W3MoS8 in P-6m2
functional: r2SCAN+rVV10
average linear thermal expansion coefficient at 100 K: 4.1 ppm/°C
average linear thermal expansion coefficient at 200 K: 6.2 ppm/°C
average linear thermal expansion coefficient at 300 K: 7.0 ppm/°C
average linear thermal expansion coefficient at 400 K: 7.4 ppm/°C
average linear thermal expansion coefficient at 500 K: 7.6 ppm/°C
average linear thermal expansion coefficient at 700 K: 7.7 ppm/°C

tetradymite-type Bi₂Te₂Se in R3̄m, #166
functional: r2SCAN+rVV10
average linear thermal expansion coefficient at 100 K: 11.9 ppm/°C
average linear thermal expansion coefficient at 200 K: 13.1 ppm/°C
average linear thermal expansion coefficient at 300 K: 13.3 ppm/°C
average linear thermal expansion coefficient at 400 K: 13.4 ppm/°C
average linear thermal expansion coefficient at 500 K: 13.4 ppm/°C
average linear thermal expansion coefficient at 700 K: 13.5 ppm/°C